Calculated properties

We ran DFT (r2SCAN) on a neutral tin vacancy defect (site 4 of 4) in SnC [R3m] (in the carbon-rich limit, using a cell of 32 atoms) and found that its formation enthalpy is 5.98 eV. When Sn$_{3}$TiO$_{8}$ [P3m1] is calculated with DFT (PBEsol), the D$_{calc}$ is 2.666 g/cm3, the average nearest-neighbour interatomic distance is 1.862 angstrom, the a-axis length is 6.168 angstrom, the unit-cell parameter c is 10.06 angstrom and the average distance d$_{avg}$ from Sn to the 4 nearest atoms is 1.917 angstrom. We ran DFT (r2SCAN) on neutral gallium on the vanadium site in VGaSr$_{2}$O$_{6}$ [Fm$\bar{3}$m] (40-atom host supercell, chemical potentials taken from the elemental phases) (remark: doubtful: it includes the strain energy of another functional's geometry) and found that its formation enthalpy is 5.71 eV. When a freestanding sheet of W$_{2}$NbS$_{6}$ [Cm] (2L) is calculated with r2SCAN+D3(BJ), the average nearest-neighbour interatomic distance is 2.410 angstrom, the thickness excluding van der Waals radii is 9.193 angstrom and the mean layer spacing is 6.064 angstrom. When neutral nitrogen on the carbon site (next to 2 Nb and 4 Ti) in NbTi$_{2}$CN$_{2}$ [Amm2] (24-site supercell) is calculated with DFT (PBEsol) (remark: doubtful: it relaxed to a cell whose proportions differ from the given one's by over 8%), the density of states N(E) averaged over approximately E$_{F}$ ± 0.4 eV is 0.390 states/eV per atom. We ran MACE-MPA-0 (machine-learned potential) on Ge2As2O [Cmc21] and found that its volume is 22.4 Å3/atom. We ran PBE+D3(BJ) on ordered WS$_{1.5}$Se$_{0.5}$ [Cm] and found that its mean layer spacing is 6.150 angstrom. We ran DFT (PBEsol) on MnAu2 [I4/mmm] and found that its formation energy per atom is -0.04 eV atom⁻¹. When scandium at the niobium position (site 1 of 2) in W$_{3}$Nb$_{3}$C$_{5}$ [Cm] (11.1% Sc-doped) is calculated with DFT (PBEsol), the density of states N(E) averaged over approximately E$_{F}$ ± 0.4 eV is 0.377 states/eV per atom. When L12 SnPd$_{3}$ (111) (11.5-Å-thick slab) is calculated with DFT (PBEsol), the vacuum work function is 4.79 eV. We ran DFT (LDA) on the (100) surface of C49 TiSi2 [Cmcm] (5.3 Å film) and found that its vacuum work function is 4.61 eV. In the lab, TiSi2 (Fddd) shows a work function of 3.95 eV. We ran DFT (PBE) on a neutral La vacancy in hexagonal La2O3 [P-3m1] (30-atom cell) and found that its total spin magnetic moment of the cell is 2.996 μ_B and its largest on-site spin moment is 0.248 μ_B. We ran DFT (PBEsol) on ordered In$_{0.5}$Ga$_{0.5}$As (11$\bar{2}$0) [P3m1] (4.1-Å-thick slab) and found that its EA is 3.70 eV. When AlIn7O12 [P1] is calculated with MACE-MPA-0+D3(BJ) (machine-learned potential), the formation energy per atom is -1.93 eV atom⁻¹. We ran DFT (r2SCAN) on Si8CGe7 [Amm2] and found that its formation energy per atom is 0.11 eV atom⁻¹. When Cs3RbO4 [C2] is calculated with DFT (PBEsol), the electron effective mass m* is 0.57 m₀.